We ran WC on gallium carbide (GaC) in P63/mmc, hexagonal and found that its computed E_gap is 0.00 eV.